Reacted SiH3(NiPr2) (split into C6H16NSi (on O) and H (on Si)) on dried a-SiO₂ slab with a free OH coverage of 1.4 nm⁻² and strained Si exposed at the surface (θ = 0.69 nm⁻²) was studied in r2SCAN on r2SCAN+rVV10 geometries (remark: one small patch, and a learned potential made the glass; the surface is metastable, as it has a lower form; other products may be lower), where its vacuum level (VL) shift due to the adsorbate, referenced to the adsorbate-free surface equals -0.44 eV.